- hexagonal CaGa<sub>2</sub> [#194], P = 1 GPa: PBEsol cell volume per atom 20.0 Å³/atom
- orthorhombic Li<sub>4</sub>MoFe<sub>3</sub>P<sub>4</sub> [#38], (100)-plane biaxial strain: -3%, cell clamped out of plane: SevenNet-l3i5 (machine-learned potential) total energy per atom referenced to zero strain 14.79 meV/atom, mean biaxial stress (tension positive) -5.976 GPa